First-principles data

At the r²SCAN level, La6CoIrSn2 [C2/m, #12] shows an avg. Im ε_inter for λ from 800 to 2500 nm of 24.

At the r2SCAN shifted to the HSE06 gap level, Rb2Zn3S4 [Ibam] shows a long-wavelength refractive index of 2.09, a clamped-ion dielectric permittivity ε(∞) of 4.37, an index of refraction at 589 nm of 2.16, a Δn (long-wavelength limit) of 0.058, a Δn at 589 nm of 0.067 and an Abbe value of 21.

According to r²SCAN, Sc4AuZnGa2 [R-3m, #166] has a reflectance at 450 nm of 47 %, a reflectance at 550 nm of 48 %, a reflectance at 633 nm of 52 % and a reflectance at 650 nm of 53 %.

According to r2SCAN+rVV10, BaAuSb [I41md, #109] has a formation energy per atom of -1.0 eV per atom.